Calculated properties

## unsupported (101) nanosheet comprising 6 cationic layers of orthorhombic Pca21-ZrO₂, polar axis c, 1×2 cell, with 1 × (O²⁻ added on the positive face and O²⁻ taken off on the negative face) per 74 Å² cell
r²SCAN on r²SCAN+rVV10 geometries results
remark: not checked against measurements
γ_surf (mean of both faces): 1.72 J m-2
total energy relative to the bulk m-phase (P21/c): 713.5 meV per cation
energy of the parent bulk crystal relative to the bulk monoclinic (P21/c) phase: 50.0 meV per cation
energy change relative to the bare film per pair of surface charges added (negative = favorable): -0.887 eV
vacuum level difference between the polar faces (positive minus negative): 0.28 eV

## vacuum-separated HfO₂ (1̄11) slab containing 5 cation layers and constructed from the monoclinic structure (space group P21/c), with 4 × (O replaced by 2 F) on each face per 44 Å² cell
PBEsol on r²SCAN+rVV10 geometries results
remark: not checked against measurements
γ_surf (mean of both faces, relative to the crystal and free HF and H2O at 0 K): -0.89 J m-2
energy with respect to the bulk monoclinic (P21/c) phase and isolated HF and H₂O molecules at 0 K: -242.0 meV per cation
total-energy change per oxygen atom of the bare film replaced by 2 F, with uptake of HF and release of H₂O (exothermic if negative): -1.406 eV
absolute value of the vacuum-level discontinuity across the film: 0.00 eV

## slab model of the orthorhombic Pbcn Hf₀.₅Zr₀.₅O₂ (010) surface (free-standing, 6 cation layers), indexed on a 4.9 × 5.7 × 5.2 Å cell, Hf and Zr in alternate planes, with 1 H2O taken up on each face per 26 Å² cell
r²SCAN+rVV10 results
remark: this method missed its lab check; it may have no barrier to the lower form; only metastable
γ_surf (mean of both faces, relative to the crystal and free H2O at 0 K): 0.75 J m-2
[E(slab + n H₂O) − E(bare slab) − n E(H₂O)]/n: -1.406 eV